{"compound": "rock-salt YN", "system": "(001) facet, slab thickness = 7.4 Å", "method": "PBE", "electron affinity [eV]": 2.80}
{"compound": "GaAlPSb", "space_group": "R3m", "system": "(11-20) surface, 8.2 Å film", "method": "PBEsol", "surface energy [J/m2]": 0.55}
{"compound": "TaNb4Ru5", "space_group": "C2/m", "system": "(100) surface, 13.2 Å film", "method": "r²SCAN", "mean distance to the nearest neighbour [Å]": 2.597, "distance between the film's outermost nuclei [Å]": 11.73, "shortest distance between two atoms [Å]": 2.508}
{"compound": "ordered Sn0.5Ge0.5O2", "space_group": "I4_1/a", "method": "PBEsol+D3", "remark": "doubtful: it includes the strain energy of another functional's geometry", "formation energy [eV/atom]": -1.60}
{"compound": "ordered SnS1.5Te0.5", "space_group": "P3m1", "system": "neutral V_S center (site 3 of 3), supercell size: 24 atoms", "method": "PBE+D3(BJ)", "mean outward shift of the defect site's first shell of neighbours [Å]": -0.329, "largest shift of a host atom [Å]": 1.298}
{"compound": "CuIrBeLi", "space_group": "F-43m", "system": "(110) facet, slab thickness = 5.9 Å", "method": "PBE", "density of states within about 0.2 eV of the Fermi level [states/eV per atom]": 0.415}
{"compound": "ordered GaSe0.75S0.25", "space_group": "Cm", "method": "rVV10", "bulk modulus [GPa]": 32}
{"compound": "Al4CuTi", "space_group": "Amm2", "system": "(010) facet, slab thickness = 3.9 Å", "method": "PBE", "mean distance to the nearest neighbour [Å]": 2.595, "distance between the film's outermost nuclei [Å]": 2.765, "shortest distance between two atoms [Å]": 2.545}
{"compound": "NbLaBa2O6", "space_group": "C2/m", "system": "(010) facet, slab thickness = 6.1 Å", "method": "PBEsol", "electron affinity [eV]": 2.26}
{"compound": "Na3AsP2H18", "space_group": "P-3m1", "method": "PBE", "formation energy [eV/atom]": 0.16}
{"compound": "MnFe", "space_group": "Pm-3m", "system": "(110) facet, slab thickness = 5.9 Å", "method": "LDA", "net magnetic moment [μB/atom]": 1.36}
{"compound": "Al5GaAsP5", "space_group": "Pmm2", "system": "neutral P_Al center (next to 1 As and 3 P), supercell size: 24 atoms", "method": "PBE+D3(BJ)", "remark": "doubtful", "net spin moment of the cell [μB]": 0.000}
{"compound": "Cu3Ba2LuO6", "space_group": "P4/mmm", "system": "neutral V_O center (5-fold site), supercell size: 48 atoms", "method": "r²SCAN", "density of states within about 0.4 eV of the Fermi level [states/eV per atom]": 0.192}
{"compound": "VInP2I2", "space_group": "P-6m2", "system": "Te_I center, substituted fraction x = 1/8", "method": "r²SCAN+rVV10", "density of states within about 0.4 eV of the Fermi level [states/eV per atom]": 0.499}
{"compound": "MnP", "space_group": "Pnma", "system": "(001) surface, 5.8 Å film", "method": "PBEsol", "remark": "doubtful", "mean distance to the nearest neighbour [Å]": 2.226, "distance between the film's outermost nuclei [Å]": 5.067, "shortest distance between two atoms [Å]": 2.214}
{"compound": "TiSi", "space_group": "Cmmm", "system": "(010) facet, slab thickness = 4.1 Å", "method": "WC", "density of states within about 0.2 eV of the Fermi level [states/eV per atom]": 0.547}